Calculated properties

Sc2GaAl3P6 (P31m) by LDA → average volume per atom 21.6 A^3/atom